DFT (PBE) predicts that a sheet of HfSSe (+3.2% uniaxial strain along a shortest lattice vector, other dimensions held) has an ionization potential of 5.96 eV.
DFT (PBEsol) predicts that a sheet of ThTe3 has an ionization potential of 5.54 eV.
PW91 predicts that a sheet of tin sulfide (SnS2) (+1.5% biaxial strain in its plane) has an ionization potential of 6.89 eV.
PBE0@PBE predicts that a sheet of AsSbSTe2 (+2% biaxial strain in its plane) has an ionization potential of 5.72 eV.
PBE0@PBE gives a sheet of BiSbTe3 (remark: doubtful: the step to a band edge, which was taken from another method's bands, may not hold here) an ionization potential of 5.56 eV.
DFT (PBEsol) gives a sheet of ordered SnS0.5Se0.5 an ionization potential of 4.31 eV.
HSE06@PBE gives a sheet of ordered AlSe0.5S0.5 (remark: doubtful) an ionization potential of 6.57 eV.
r²SCAN+SOC gives a sheet of GeSb2Se2Te2 (+1.5% uniaxial strain along a shortest lattice vector, other dimensions held) (remark: doubtful) an ionization potential of 6.02 eV.
DFT (PBE) predicts that a sheet of cadmium fluoride (CdF2) has an ionization potential of 8.77 eV.
HSE06@PBE predicts that a sheet of platinum sulfide (PtS2) (+1.2% biaxial strain in its plane) has an ionization potential of 7.00 eV.
HSEsol predicts that a sheet of indium gallium aluminum sulfide (In2GaAl3S9) (remark: doubtful) has an ionization potential of 7.85 eV.
DFT (PBE) predicts that a sheet of MgZnAsCl (+0.5% biaxial strain in its plane) (remark: doubtful) has an ionization potential of 4.74 eV.
revPBE predicts that a sheet of Sn2GeZnO4 (remark: doubtful) has an ionization potential of 4.79 eV.
HSE06+D3(BJ) predicts that a sheet of indium telluride (In2Te3) has an ionization potential of 5.35 eV.
DFT-LDA gives a sheet of NbS2I2 an ionization potential of 5.72 eV.
HSE06@PBE gives a sheet of InBiSb4Se6Te3 (remark: doubtful) an ionization potential of 5.56 eV.
PBE+U predicts that a sheet of FeOCl (remark: not the ground state; doubtful) has an ionization potential of 6.94 eV.
DFT (PBE) predicts that a sheet of YInSe2Cl2 (remark: doubtful) has an ionization potential of 6.56 eV.
DFT (PBE) predicts that a sheet of ordered Sb2Se1.5Te1.5 (remark: doubtful) has an ionization potential of 4.99 eV.
LAK gives a sheet of ordered Mo0.25W0.75S2 an ionization potential of 5.95 eV.
r2SCAN meta-GGA gives a sheet of Bi2Sb2SeS3Te2 an ionization potential of 6.04 eV.
HSE06 hybrid DFT gives a sheet of ordered Hf0.5Ti0.5S2 an ionization potential of 6.63 eV.
DFT (PBEsol) predicts that a sheet of ordered W0.25Mo0.75O3 (+2% uniaxial strain in its plane, at right angles to a shortest lattice vector, other dimensions held) (remark: doubtful) has an ionization potential of 8.06 eV.
DFT-LDA gives a sheet of Sc2Sb2SeS2Te3 an ionization potential of 5.64 eV.
DFT (PBEsol) predicts that a sheet of Ge5SiP6 (+2.4% biaxial strain in its plane) has an ionization potential of 5.67 eV.
DFT (PBE) gives a sheet of Bi2As2SeS3Te2 (on the lattice of Bi2Sb2SeS3Te2) (remark: doubtful) an ionization potential of 5.86 eV.
r2SCAN meta-GGA gives a sheet of In4TeSeS2 (-2% uniaxial strain in its plane, at right angles to a shortest lattice vector) (remark: doubtful) an ionization potential of 6.20 eV.
PBE0@PBE gives a sheet of PbSeO3 (+0.75% biaxial strain in its plane) an ionization potential of 7.20 eV.
DFT (PBEsol) predicts that a sheet of gallium sulfide (GaS) (on the lattice of GaSe) has an ionization potential of 6.02 eV.
RPBE predicts that a sheet of GeBiSbTe4 (+1.2% biaxial strain in its plane) (remark: doubtful) has an ionization potential of 5.31 eV.
DFT-LDA gives a sheet of zirconium tin platinum selenide (Zr2SnPtSe8) an ionization potential of 5.61 eV.
PBE0@PBE gives a sheet of WS2 (+4.5% uniaxial strain along a shortest lattice vector, other dimensions held) an ionization potential of 6.20 eV.